Simulation summary

At the r²SCAN+rVV10 shifted to the HSE06 gap level, CeI4O12 in P42/n, tetragonal shows an index of refraction at 589 nm for light polarized perpendicular to the c-axis of 2.18 and a refractive index n in the crystallographic c direction at λ = 589 nm of 2.31.
At the r2SCAN meta-GGA level, Sn2Au2Mg2Ba in R-3m, rhombohedral shows a minimum gold–tin bond distance d_min of 2.79 Å, a minimum magnesium–gold bond distance d_min of 2.83 Å and a minimum barium–tin bond distance d_min of 3.56 Å.
At the r2SCAN meta-GGA level, Zn4Cu3Mn in Pmma, orthorhombic shows a magnetization M of 0.00 μ_B/atom.
At the r2SCAN meta-GGA level, InSc3CN in P-3m1, trigonal shows a partial DOS of Sc 3d states at EF per eV and Sc atom of 0.46, a partial DOS of In 5s states at EF per eV and In atom of 0.11, a partial DOS of In 5p states at EF per eV and In atom of 0.59, a partial DOS of C 2p states at EF per eV and C atom of 0.58 and a partial DOS of N 2p states at EF per eV and N atom of 0.031.